First-principles data

ThBi [R-3m], -1% uniaxial strain along [0001]
functional: PBEsol
DOS within ~0.2 eV of EF: 1.105 states/eV per atom
mean Fermi velocity ⟨vF⟩: 5.224 10⁵ m/s
uniaxial stress (tension positive): -0.712 GPa

NbRu2Zn [Fm-3m]
functional: vdW-DF-cx
DOS within ~0.2 eV of EF: 0.869 states/eV per atom
mean Fermi velocity ⟨vF⟩: 3.571 10⁵ m/s
G_Hill: 89.03 GPa
Young's modulus (Voigt–Reuss–Hill average): 237.8 GPa
elastic modulus C11: 315.6 GPa
elastic modulus C12: 203.1 GPa